DFT results

a-InGaZnO4 with interstitial O, εF at the CBM, chemical potential from ½O2, site with a peroxo group for q = 0, binding Ga (1.88 Å) and Zn (2.07 Å) through one O, and two Zn (2.00, 2.22 Å) through the other by r2SCAN (remark: a learned potential made the glass; not checked against measurements, and a related check on crystals missed; one site in one model) -> E_form, charge state 0 0.93 eV
fluorinated (-111)-oriented slab of monoclinic HfO2 with 18.3 × 10¹⁴ fluorine atoms per cm², ligand transfer F* + B(CH3)3 → CH3* + BF(CH3)2, which hands CH3 to a top Hf atom (originally bonded to 5 F and 3 O), 1.31 nm² surface cell by transition-state theory on RPBE//r²SCAN+rVV10 (remark: r2SCAN+rVV10 missed its lab check on barriers; the starting site has a lower form; the surface is metastable, as it has a lower form) -> log10 of the reaction rate per free site (s⁻¹) from the gas at 1 Torr and 150 °C -25.1, log10 of the reaction rate per free site (s⁻¹) from the gas at 1 Torr and 250 °C -20.4, log10 of the reaction rate per free site (s⁻¹) from the gas at 1 Torr and 350 °C -17.2
gas-phase dissociation GaCl2(OiPr)⁻ → GaCl(OiPr)⁻ + Cl by ωB97M-V//ωB97X-D3(BJ) (remark: not checked against measurements) -> dissociation energy at 0 K 2.96 eV
clean InN(10-10) surface, reaction Si (adatom) + In (top layer) → Si (top layer) + In (adatom) (an adatom's exchange into the top layer), 1.61 nm² surface cell by RPBE//r²SCAN+rVV10 (remark: not checked against measurements; a carrier lies partly on the slab's underside; its electronic state is in doubt) -> forward barrier from an intermediate state 0.89 eV, activation energy for the back reaction 3.31 eV
wurtzite gallium(III) nitride (P63mc, no. 186), substitutional germanium impurity at the nitrogen site, total magnetization (μB): 2 for q = +3, 3 for q = +2 by DD-r²SCAN (remark: one charge is never the lowest (negative U); the same atoms are lower as another defect; the spin is unsure; such values missed their lab check) -> E(q = +3, Req of q = +2) − E(q = +3, Req of q = +3) 0.74 eV, E(q = +2, Req of q = +3) − E(q = +2, Req of q = +2) 2.53 eV
gas-phase reaction [LaEt3]2 → 2 LaEt3 by r²SCAN-D4//PBE0-D3(BJ) (remark: not checked against measurements) -> Δ_dissH(298 K) 185.9 kJ/mol
BaTiO3 (perovskite, 8 f.u. cell, 1 Hf in place of Ti), fully relaxed, space group R3m, pseudocubic a ≤ b ≤ c, single-domain response at constant strain, 0 K by PBEsol (remark: the same calculation in r2SCAN+rVV10 missed its lab check; the cell is polar, so this may be a frozen ferroelectric's response) -> smallest principal static dielectric constant εs,min 32.4, middle eigenvalue of the static dielectric tensor 51.2, largest principal static dielectric constant 51.2
exit-channel complex of the gas-phase NiCl2 + AlH3 → NiHCl + AlH2Cl ligand exchange, multiplicity = 3 by PW6B95-D3(BJ)//ωB97X-D3(BJ) (remark: not checked against measurements) -> relative enthalpy ΔH at 298 K (isolated reactants taken as zero) -187.6 kJ/mol
a-InGaZnO (In:Ga:Zn = 4:2:3) with one O atom replaced by N, O site with Ga–O = 1.85 Å, Zn–O = 1.87 Å and In–O = 2.14 Å before defect formation by r2SCAN (remark: a learned potential made the glass; not checked against measurements, and a related check on crystals missed; a single hole may be bound too weakly; one site in one model) -> Ec − ε(+1/0) 0.76 eV, Ec − ε(0/-1) 0.38 eV, ε(+1/0) − Ev 0.24 eV, ε(0/-1) − Ev 0.62 eV
structurally amorphous ZrN, melt-and-quench structure, atoms held fixed by LDA + Kubo-Greenwood on PBEsol geometries (remark: the same calculation in r2SCAN missed its lab check on glasses; the true value may be far higher, owing to localization; a learned potential made the glass) -> residual electrical resistivity 311 μΩ-cm
dissociation step *CH2NH2 → *CH2 + *NH2 on the Al-terminated (001) facet of theta-phase CuAl2 by harmonic transition-state theory on RPBE//rev-vdW-DF2 -> log10 of the forward rate coefficient in s⁻¹ at 200 °C 0.9, log10 of the forward rate coefficient in s⁻¹ at 300 °C 3.2, log10 of the forward rate coefficient in s⁻¹ at 400 °C 4.9, log10 of the backward rate constant in site⁻¹ s⁻¹ at 300 °C and unit coverages -8.2
Ti-doped t-ZrO2 (P42/nmc, 3.12% Ti on cation sites), zero pressure, one Zr31TiO64 SQS by r2SCAN (remark: not checked against measurements) -> orientationally averaged ε∞ 5.11
ionizing electron–Ru(CO)3(PF3) collision in the gas phase that yields the Ru(CO)2(PF3) cation, a neutral CO fragment and 2 free electrons by ωB97M-V//ωB97X-D3(BJ) (remark: not checked against measurements; far from the other functionals) -> thermochemical threshold at 0 K 8.80 eV
zinc-blende InAs (F-43m), Ga on In's site, neutral by PBEsol (remark: the host's gap nearly or wholly closes in this functional) -> Ga self-force constant (same in all directions) 7.6 eV/Å²
gas-phase dissociative ionization e⁻ + SiMeBr2 → SiBr2 + CH3⁺ + 2 e⁻ by B2GP-PLYP-D3(BJ)//ωB97X-D3(BJ) (remark: not checked against measurements) -> thermochemical threshold at 0 K 11.82 eV
bare W(110) slab, surface W atom (bonded to H and 10 W, and to S of the adsorbate; 0.1 Å above the adsorbate-free surface's top heavy atom) beside reacted PhSH (split into C6H5S (on W) and H (on W)), adsorbate coverage of 0.88 per nm² by r²SCAN+rVV10 (remark: other products may be lower) -> r(W-H) 2.01 angstrom, minimum bond distance r_min(W–W) 2.72 angstrom, length of the longest tungsten–tungsten bond 3.19 angstrom, tungsten–sulfur bond distance to the adsorbate 2.52 angstrom
disordered RuO2 layer on Ru(0001), with 3.8 OH per nm² (a model of ruthenium's native oxide), MoOF4 adsorbed, 1.57 nm² cell by RPBE//r²SCAN+rVV10 (remark: not checked against measurements; a structure isn't fully relaxed; its electronic state is in doubt; one patch of a glass that a learned potential made; the reference surface relaxed to a lower form) -> ΔE_ads for the molecularly adsorbed state (negative = stable) -0.28 eV
Si(100)-(2×1), with one OH and one H on each dimer, and every OH on the same side of the row, F atom (in F4S, which has no bond to the surface; bonded to S; one of 2 alike) of reacted SF6 (split into F4S (with no bond to the surface) and 2 × F (on Si)), coverage 0.85 per nm² by HSE06 ΔSCF on r²SCAN+rVV10 geometries (remark: its lab check passed, but had no case like this; other products may be lower; less sure, as electrons probably drifted into a level that the hole pulls down) -> F 1s XPS binding energy referred to the vacuum level of the surface before adsorption and calibrated to a single measured peak 692.75 eV
F in place of one Ti atom 4.2 Å below the TiN(100) surface, fluorine relaxes away from the ideal site by RPBE on rescaled rev-vdW-DF2 geometries (remark: the same calculation in rev-vdW-DF2 missed its lab check on pure metals; run without spin, though it may be magnetic) -> formation energy of substitutional F on the Ti site relative to HF(g) − 1/2 H2(g) and Ti(s) 6.17 eV
gas-phase reaction P(NEt2)3 + NH3 → P(NH2)(NEt2)2 + HNEt2 by r²SCAN-D4//PBE0-D3(BJ) (remark: not checked against measurements) -> reaction enthalpy at 298 K 3.9 kJ/mol
dissociative electron ionisation of an isolated TiCl4(OH2) molecule giving neutral TiCl3(OH2), Cl⁺ and 2 outgoing electrons by B2GP-PLYP-D3(BJ)//ωB97X-D3(BJ) (remark: not checked against measurements) -> thermochemical threshold at 0 K 16.29 eV
dissociation of adsorbed SiClOCH(CH3)2 into adsorbed CH3CH(CH3)O and SiCl on the Si-terminated C54 TiSi2(111) surface by r²SCAN+rVV10//rev-vdW-DF2 (remark: the same calculation in rev-vdW-DF2 missed its lab check) -> activation barrier relative to the adsorbed reactant 0.77 eV
the reaction CH2C(O)O* → CH2* + CO2* on Ni(111) by r²SCAN+rVV10//rev-vdW-DF2 (remark: the same calculation in rev-vdW-DF2 missed its lab check) -> activation barrier relative to the adsorbed reactant 0.81 eV
amorphous indium gallium zinc oxide with an atomic ratio of In:Ga:Zn = 3:2:1, O atom (neighbours Ga at 1.83 Å (which has 4 O), Ga at 1.88 Å (4 O), Ga at 1.92 Å (5 O); 2.4 Å from the defect) at an O vacancy (charge 0; the missing O was bonded to 2 In and 2 Ga; nearest metals In at 1.9 Å, Ga at 2.2 Å, In at 2.3 Å, Ga at 2.4 Å and In at 2.9 Å) by HSE06 on r²SCAN geometries (remark: such values missed their lab check; a learned potential made the glass) -> ¹⁷O quadrupolar coupling constant C_Q 5.79 MHz, quadrupolar asymmetry parameter ηQ 0.48
transition state in the aqueous cleavage of the Ge-Si bond of Ge(SiH3)3-SiH3 (a cluster model of SiGe) by HF, 3 further explicit waters, etchant at 1 mol/L, direct path with no adduct; at this point: Ge-F forms, Ge-Si breaks and 4 H transfers by B3LYP-D4/C-PCM -> length of the Ge–Si bond to the leaving group 3.325 angstrom, imag. freq. (abs. value) 188 cm^-1, d(Ge–F) of the forming bond 1.900 angstrom, angle between the incoming and leaving groups at the reaction center 172 degrees
titanium trialuminide (I4/mmm, no. 139), nitrogen in an interstitial position, most favorable position, N surrounded by 4 Al and 2 Ti atoms by r2SCAN -> N LVM energy (lowest of 3 modes, fixed host) 30 meV, energy quantum of the second-highest of the three localised nitrogen vibrations with the host held fixed 70 meV, energy of the highest of the three local vibrational modes of N in a frozen host lattice 76 meV
low-k organosilicate glass (SiCOH) with a 1:1 CH3:Si ratio (Si22C22O33H66 supercell), one He atom, at the transition state in the bottleneck of one simulation cell, centered 1.33 Å from the nearest atom of the unperturbed glass, shortest contact He···H 2.20 Å by r²SCAN+rVV10 (remark: the glass is a bond-switching model) -> Bader charge on He -0.02 e, greatest distance moved by any atom of the glass 1.15 angstrom, deformation energy of the glass 0.09 eV
elementary step cyclo[C(CHC)CCHCHCH]* → cyclo[C(CHC)CCCHCH]* + H* on the Ru(0001) surface by rev-vdW-DF2 -> C-H bond length in the transition state (breaking bond) 1.63 angstrom, transition-state imaginary-mode wavenumber with immobile slab atoms, sign dropped 869 cm^-1, net Bader charge of the adsorbate at the transition state -1.14 e, ZPVE correction to the forward barrier height -0.11 eV
isolated Ni atom on suspended pristine graphene by RPBE on r²SCAN+rVV10 geometries (remark: not checked against measurements) -> through-plane migration barrier across the sheet from the landing site 7.92 eV
NH2/NH-terminated amorphous Si3N4 (4.3 NH2/nm², 4.3 NH/nm²), reaction N-H* + Ru(tmm)(CO)3 → N-Ru(CO)3(tmm·H)* (Ru(tmm)(CO)3 = tricarbonyl(trimethylenemethane)ruthenium) at a full inhibitor layer of acetylacetone (enol) (bound by Hacac + NH2* → C5H7O2* + NH3; 3.4 per nm²), less one molecule per cell,, at a gas pressure of 10 Pa, in a 1.16 nm² simulation cell by transition-state theory on optB88-vdW//r²SCAN+rVV10 (remark: not checked against measurements; its edge-sharing tetrahedra may be unusually reactive; one patch of a glass that a learned potential made; other bonds change too; the product can fall back, so it assumes a further step that takes 1 s; the slab has a lower form; with estimated vibrations) -> log10 of the net turnover frequency in s⁻¹ at 150 °C, neglecting competing reactions -23.3, log10 of the net turnover frequency in s⁻¹ at 250 °C, neglecting competing reactions -19.8, log10 of the net turnover frequency in s⁻¹ at 350 °C, neglecting competing reactions -18.7
SiOCN glass (H atomic fraction 11%, model stoichiometry Si40O40N18C10H14), reaction Si-O + H2 → Si-H + H-O of one molecule with one Si-O bond, at one 1.68 Å bond picked for a low transition state, with the attacked Si bonded to 2 O, 1 N and 1 C, and the leaving O to 2 Si at an angle of 153° to the bond by rev-vdW-DF2 on r²SCAN+rVV10 geometries (remark: not checked against measurements; the glass is a bond-switching model) -> E(pre-reaction complex) − E(empty glass) − E(free molecule) -0.12 eV
SnS-structured monolayer GeS, initially polar structure relaxed at +4% zigzag strain and fixed armchair cell length by LDA (remark: not checked against measurements) -> unit-cell length along the armchair direction 3.965 angstrom, zigzag lattice constant 3.864 angstrom, vertical distance between the topmost and bottommost atoms 2.39 angstrom, polar cation displacement along the armchair direction 0.341 angstrom, in-plane polarization P_2D 328 pC/m, mean effective charge of a metal cation over its polar off-centre shift 4.6 e